Ca<sub>3</sub>Ga<sub>2</sub>Ge<sub>3</sub>O<sub>12</sub> (Ia-3d) by r2SCAN (remark: without LO-TO splitting) => highest-frequency Γ mode without LO–TO splitting 828 1/cm
SrYAgS<sub>3</sub> (C2/m) by r2SCAN (remark: without LO-TO splitting) => highest-frequency Γ mode without LO–TO splitting 295 1/cm
ZnSiF<sub>6</sub> (R-3) by r2SCAN (remark: without LO-TO splitting) => highest-frequency Γ mode without LO–TO splitting 708 1/cm
Ag<sub>5</sub>In<sub>2</sub>Cl<sub>12</sub> (C2/m) by r²SCAN+rVV10 (remark: without LO-TO splitting) => highest-frequency Γ mode without LO–TO splitting 287 1/cm
LaMg<sub>2</sub>ZnP<sub>3</sub> (P6<sub>3</sub>/mmc) by r2SCAN (remark: without LO-TO splitting) => highest-frequency Γ mode without LO–TO splitting 423 1/cm
CuNiGaF<sub>6</sub> (P-31c) by r²SCAN+U (remark: without LO-TO splitting) => highest-frequency Γ mode without LO–TO splitting 504 1/cm
Sc4Zr3O12 (P-1) by r2SCAN (remark: without LO-TO splitting) => highest-frequency Γ mode without LO–TO splitting 750 1/cm
BiSc<sub>3</sub>S<sub>6</sub> (P2<sub>1</sub>/m) by r2SCAN (remark: without LO-TO splitting) => highest-frequency Γ mode without LO–TO splitting 355 1/cm
BeCdGe<sub>2</sub>As<sub>4</sub> (I-4) by r2SCAN (remark: without LO-TO splitting) => highest-frequency Γ mode without LO–TO splitting 470 1/cm
BaRu<sub>3</sub>O<sub>12</sub> (R3c) by r2SCAN (remark: has imaginary modes; without LO-TO splitting) => highest-frequency Γ mode without LO–TO splitting 967 1/cm
LaZnFeSnO<sub>6</sub> (Pc) by r²SCAN+U (remark: without LO-TO splitting) => highest-frequency Γ mode without LO–TO splitting 712 1/cm
YCuZnP<sub>2</sub> (P3m1) by r2SCAN (remark: without LO-TO splitting) => highest-frequency Γ mode without LO–TO splitting 339 1/cm
NdPS (Pnma) by r2SCAN (remark: without LO-TO splitting) => highest-frequency Γ mode without LO–TO splitting 434 1/cm
Pb<sub>3</sub>Zr<sub>2</sub>TiO<sub>9</sub> (Cm) by r2SCAN (remark: without LO-TO splitting) => highest-frequency Γ mode without LO–TO splitting 727 1/cm
Cd<sub>3</sub>BeTe<sub>4</sub> (P-43m) by r²SCAN+rVV10 (remark: without LO-TO splitting) => highest-frequency Γ mode without LO–TO splitting 394 1/cm
Na<sub>2</sub>LiGaAs<sub>2</sub> (Cmce) by r2SCAN (remark: without LO-TO splitting) => highest-frequency Γ mode without LO–TO splitting 393 1/cm